Computed values

r²SCAN run on Ga4BNP4 (space group Cm, no. 8) finished: calculated minimum vertical band gap = 1.080 eV
PBEsol run on CaBiO2Cl (space group P21/m), (010) surface, 10.2 Å film finished: ionization potential (IP) = 5.47 eV
HSE12s run on YPd5Al (space group P4/mmm), Ag substituting for Pd (12-fold site), 1 in 20 finished: average DOS within approximately ±0.4 eV of the Fermi level = 0.212 states/eV per atom
r2SCAN+rVV10 run on Bi4Sb2Se4Te5 (space group P1, no. 1), P_{Sb} (next to 4 Se and 2 Te), 1 in 4 finished: energy of substitution = 0.86 eV